DFT results

At the r²SCAN level, Sc3Pt (Pnma) shows an average Bader volume per Sc atom of 14.7 Å³ and an average Bader volume per Pt atom of 39.2 Å³.

According to r²SCAN, La2Ag3Au (Pmm2) has a closest Ag–Ag contact distance of 2.74 Å, a closest Ag–Au contact distance of 2.78 Å and a closest La–Au contact distance of 3.27 Å.

At the r²SCAN level, Rh<sub>2</sub>Ni<sub>7</sub>La<sub>3</sub> (R-3m) shows a m(Rh) of 0.44 Bohr magnetons.

At the r²SCAN level, Au<sub>2</sub>ZnF<sub>8</sub> (P2<sub>1</sub>/c) shows an elastic stiffness C11 of 64.8 GPa, an elastic stiffness C12 of 14.6 GPa, an elastic stiffness C13 of 21.3 GPa, an elastic stiffness C22 of 32.8 GPa, an elastic stiffness C23 of 13.9 GPa and an elastic stiffness C33 of 45.1 GPa.

At the r²SCAN level, PtNiPuU (F-43m) shows a reflectance at a wavelength of 450 nm of 57 %, a reflectance at a wavelength of 550 nm of 59 %, a reflectance at a wavelength of 633 nm of 60 % and a reflectance at a wavelength of 650 nm of 60 %.

According to r²SCAN, PbYAgF6 (P-31c) has an electron DOS effective mass of 0.82 m₀, a CB effective density of states at 300 K of 1.9e+19 cm^-3, a ΔE to next CB of 0.44 eV, a m<sub>h</sub> of 8.1 m₀, a DOS effective mass m*<sub>DOS</sub> (holes) of 9.5 m₀ and an effective valence band density of states (300 K) of 7.4e+20 cm^-3.

At the r²SCAN+rVV10 level, C<sub>9</sub>H<sub>16</sub>ClCuNO<sub>8</sub> (P-1) shows an elastic stiffness C44 of 5.6 GPa, an elastic stiffness C55 of 3.5 GPa, an elastic stiffness C66 of 8.5 GPa, an elastic stiffness C14 of -6.6 GPa, an elastic stiffness C15 of -0.1 GPa and an elastic stiffness C16 of 3.6 GPa.

According to r²SCAN, Ga<sub>2</sub>IrSc<sub>2</sub> (P4/mbm) has a calculated E<sub>g</sub> of 0.00 eV.

At the r²SCAN level, Ga<sub>3</sub>RuNi<sub>2</sub>Zr<sub>3</sub> (P-62m) shows a per-atom electron population of the occupied Ga(4s) states of 1.1, a gallium 4s band centre (filled states only, Fermi level at zero) of -7.05 eV, a per-atom electron population of the occupied Ga(4p) states of 2.4 and a gallium 4p band centre (filled states only, Fermi level at zero) of -2.87 eV.

According to r²SCAN+rVV10, CrCuP<sub>2</sub>S<sub>6</sub> (P2<sub>1</sub>/c) has a formation energy per atom of -0.51 eV/atom.

At the r²SCAN level, GaCoFeTa (F-43m) shows an atomic volume of 13.0 Å3/atom.

At the r²SCAN level, Pd<sub>2</sub>FeSc<sub>3</sub> (P4/mmm) shows a closest Sc–Fe contact distance of 2.78 Å and a closest Sc–Pd contact distance of 2.81 Å.

According to r²SCAN, BaMg12Au6 (R-3m) has an average Bader volume per Ba atom of 33.3 Å³, an average Bader volume per Mg atom of 8.6 Å³ and an average Bader volume per Au atom of 48.2 Å³.

At the r²SCAN level, Al<sub>9</sub>Fe<sub>2</sub>Ca (P6/mmm) shows an average Bader volume per Ca atom of 15.9 Å³, an average Bader volume per Fe atom of 33.6 Å³ and an average Bader volume per Al atom of 13.6 Å³.

According to r²SCAN+U, Tl2PuBr6 (P21/c) has an absolute difference between majority- and minority-spin VBM energies of 0.14 eV and an E<sub>CBM</sub>(opposite spin) − E<sub>CBM</sub> of 1.21 eV.

According to r²SCAN shifted to the HSE06 gap, Na2InGaF6 (R3) has a direct absorption onset at α = 1 μm⁻¹ of 4.72 eV, a calculated onset energy in excess of the band gap E<sub>g</sub> of 0.31 eV, a direct absorption onset at α = 10 μm⁻¹ of 4.93 eV, a direct optical absorption coefficient α at λ = 589 nm of 0.00 per μm and an ideal PCE at 0.5 μm absorber thickness (direct transitions only) of 0.0 %.